Simulation summary

- clean (110)-oriented RuAl surface, Cl atom (bonded to Ru of the surface) of intact adsorbed SOCl2, coverage 1.00 per nm²: r2SCAN on r2SCAN+rVV10 geometries (remark: partly dissociated, with a bond stretched by over 18%; at best metastable, as a reacted form is lower) ground-state partial charge on Cl from Bader analysis -0.46 e, QTAIM charge of Cl in the presence of the core hole, including the hole's charge 0.00 e, number of electrons gained by the adsorbate on core-hole formation from Bader analysis, which overestimates the charge transfer 0.61
- SiH3N(CH3)2* → N(CH3)2* + SiH3* step on the Ni-terminated (100) facet of δ-Ni2Si, indexed with b < a < c: harmonic transition-state theory on RPBE//rev-vdW-DF2 (remark: it probably has a faster way to split) log10 of the rate constant of the forward reaction in s⁻¹ at 200 °C 1.7, log10 of the rate constant of the forward reaction in s⁻¹ at 300 °C 3.7, log10 of the rate constant of the forward reaction in s⁻¹ at 400 °C 5.1, log10 of the reverse rate constant in s⁻¹ at 300 °C, per site at unit coverages 3.1, reactive sticking coefficient at 300 °C (log10) -5.5
- (0001) surface of ruthenium with every fcc hollow occupied by one hydrogen atom, C atom (bonded to 2 C, and to 2 Ru of the surface) of intact adsorbed 3-hexyne, coverage 0.99 per nm²: r2SCAN ΔSCF on r2SCAN+rVV10 geometries (remark: its lab check passed, but had no case like this; at best metastable, as a reacted form is lower; a bond of the surface opens) BE(C 1s) relative to the Fermi edge with single-line experimental calibration 283.73 eV
- O2 on the (111) face of fluorinated bixbyite In2O3 with 3.4 bridging F/nm², coverage 0.56 per nm², intact: ωB97M-V//r2SCAN+rVV10 (remark: not checked against measurements) adsorption energy (negative if bound) -0.22 eV